Compound  Symmetry  Case  Method  Remark  Result
NiFeTe  -  Mn-for-Fe substitution in a sheet, 1 out of 8  HSE06  doubtful: the cells may differ in a second way, such as a distortion that only some of them made, so their differences needn't come from the stated change  work function Φ 4.56 eV
Hf$_2$MgC  P6$_3$/mmc, hexagonal  neutral vacant Mg site, 32-atom cell, chemical potentials of the pure elements  TM  doubtful: it includes the strain energy of another functional's geometry  ΔE$_f$ 2.21 eV
YAu3  Pmmn  Cu substituting for Au (site 1 of 2), 1 in 24  HSE06  -  N(E) within ~0.4 eV of E$_F$ 0.303 states/eV per atom
WVN$_2$  P3m1, trigonal  -  r2SCAN+rVV10  -  N(E) within ~0.4 eV of E$_F$ 0.422 states/eV per atom